Computed values

Na2Au2Se3S (Amm2) / PBEsol / direction-averaged hole mass m_h (harmonic mean): 0.773 m_0
Rb4IBr3F4 (Amm2) / PBEsol / direction-averaged hole mass m_h (harmonic mean): 1.873 m_0 / arithmetic mean of the Voigt and Reuss shear moduli: 7.57 GPa / Hill Young's modulus E_H: 20.25 GPa / highest zone-center phonon frequency of the computed cell: 288.7 1/cm / ΔE_mix vs. I4/mmm RbBrF and I4/mmm RbIF: -3.499 meV/atom / ν (Hill average): 0.337
K2HgTe (Fm-3m) / LDA / direction-averaged hole mass m_h (harmonic mean): 0.392 m_0
CuBi3O6 (P2/m) / LDA (remark: doubtful) / direction-averaged hole mass m_h (harmonic mean): 2.324 m_0